Calculated properties

Q: What does PBEsol give for tetragonal hafnium silicide Hf2Si in I4/mcm (under biaxial strain of +2.4% in the (001) plane)?
A: The energy relative to the unstrained structure is 19.73 meV/atom and the average in-plane stress (tensile positive) is 6.983 GPa.